Calculated properties

SnGe2SiO8 (space group Pmmm), +2% uniaxial strain along [010] by rigid-ion Morse (force field) -> E_strained − E_unstrained 4.404 meV atom⁻¹, uniaxial normal stress (compression negative) 7.093 GPa
ScInNb2S4Se4, sheet, +4% biaxial strain in its plane by GGA-PBE -> E_strained − E_unstrained 17.27 meV atom⁻¹, average in-plane stress σ_2D (+ tensile, − compressive) 1.805 N/m
TiZr2HfO8 (space group P2/m, No. 10), +2% biaxial strain in the (001) plane, other dimensions held by GGA-PBEsol -> E_strained − E_unstrained 14.94 meV atom⁻¹, ⟨σ_∥⟩ (tension positive) 9.536 GPa
SnGe5N8 (space group Pm, No. 6), -1.2% biaxial strain in the (001) plane by PET-OMat-S (machine-learned potential) -> E_strained − E_unstrained 3.214 meV atom⁻¹, ⟨σ_∥⟩ (tension positive) -3.191 GPa
As4Se4BrClI2, sheet, +2.25% uniaxial strain along a shortest lattice vector, other dimensions held by PET-OMAD-S+D3(BJ) (machine-learned potential) -> E_strained − E_unstrained 2.523 meV atom⁻¹, in-plane uniaxial stress (+ tensile, − compressive) 1.185 N/m
Co3Pt2PdO6 (space group C2/m, No. 12), +2.4% biaxial strain in the (001) plane by PET-OMat-S (machine-learned potential) -> E_strained − E_unstrained 12.15 meV atom⁻¹, ⟨σ_∥⟩ (tension positive) 7.357 GPa
NiCoSi4 (space group P4/mmm, No. 123), +2% biaxial strain in the (001) plane, other dimensions held by GGA-PBEsol (remark: doubtful) -> E_strained − E_unstrained 11.46 meV atom⁻¹
TlCsAs2F12 (space group P-1, No. 2), -2.4% biaxial strain in the (001) plane by GGA-PBE -> E_strained − E_unstrained 2.182 meV atom⁻¹, ⟨σ_∥⟩ (tension positive) -0.498 GPa
AlFe2Mo (space group I4/mmm, No. 139), +2.25% biaxial strain in the (001) plane, other dimensions held by MACE-MPA-0 (machine-learned potential) (remark: doubtful) -> E_strained − E_unstrained 16.61 meV atom⁻¹, ⟨σ_∥⟩ (tension positive) 8.784 GPa
stishovite (SiO2) (space group P42/mnm), +1.2% uniaxial strain along [110] by BKS (force field) -> E_strained − E_unstrained 2.071 meV atom⁻¹, uniaxial normal stress (compression negative) 7.140 GPa
MoW3S2Se6 (space group P3m1, No. 156), -1% uniaxial strain along [1-100] by rev-vdW-DF2 -> E_strained − E_unstrained 1.207 meV atom⁻¹, uniaxial normal stress (compression negative) -1.918 GPa
Zn3S2Se (space group Cc, No. 9), -2.4% uniaxial strain along [100], other dimensions held by DFT-LDA -> E_strained − E_unstrained 5.580 meV atom⁻¹, uniaxial normal stress (compression negative) -3.471 GPa
Nb2Mo2S5Se3 (space group P3m1), +2.4% biaxial strain in the (0001) plane, other dimensions held by PBE+D3(BJ) -> E_strained − E_unstrained 14.86 meV atom⁻¹, ⟨σ_∥⟩ (tension positive) 5.271 GPa
ReMo2TiS8 (space group P-6m2, No. 187), +1.5% shear strain between [11-20] and [1-100] by rev-vdW-DF2 -> E_strained − E_unstrained 0.545 meV atom⁻¹, σ_shear 0.669 GPa
SnHfSSe3 (space group P3m1, No. 156), +3% biaxial strain in the (0001) plane by PBE+D3(BJ) -> E_strained − E_unstrained 17.55 meV atom⁻¹, ⟨σ_∥⟩ (tension positive) 3.712 GPa
SnPbSeTe (space group R3m, No. 160), -2.4% biaxial strain in the (0001) plane by DFT-LDA -> E_strained − E_unstrained 8.331 meV atom⁻¹, ⟨σ_∥⟩ (tension positive) -1.988 GPa